Formula  Space group  Case  Theory  Remark  Result
CrB-type nickel monoboride  -  -  PBE  -  density of states within about 0.2 eV of the Fermi level 0.283 states/eV per atom; mean Fermi velocity 4.833 10⁵ m/s
CoNiGeSi  Pmn21  (010) surface, 15.8 Å film  PBE  -  density of states within about 0.2 eV of the Fermi level 0.562 states/eV per atom
Li2Si  R-3m  (11-20) surface, 6.5 Å film  r²SCAN  -  density of states within about 0.2 eV of the Fermi level 0.240 states/eV per atom
Sc₂Ni₂In(100) surface  P4/mbm, tetragonal  7.1-Å-thick slab  PBE  doubtful  density of states within about 0.2 eV of the Fermi level 0.680 states/eV per atom